DFT results

BEEF-vdW on rev-vdW-DF2 geometries run on bare (111)-oriented copper surface, ordered monolayer of the sulfonic acid C10H5F17O3S (R-SO3H → RSO3* + ½ H2, R = 1H,1H,2H,2H-perfluorodecyl), 3.64 molecules per nm², 2 per cell (remark: not checked against measurements) finished: reaction energy per molecule relative to the uncoated surface and gas-phase molecules (negative = favorable) = -1.59 eV, bare-substrate work function = 4.97 eV
BEEF-vdW on rev-vdW-DF2 geometries run on unmodified HfO₂(-111) in the monoclinic phase, ordered monolayer of the thiol C10H5F17S (R-SH → RS* + H*, R = 1H,1H,2H,2H-perfluorodecyl, H* on a surface anion), 3.44 molecules per nm², 3 per cell (remark: not checked against measurements; protons moved, so the layer isn't quite the equation's product) finished: reaction energy per molecule relative to the uncoated surface and gas-phase molecules (negative = favorable) = -1.72 eV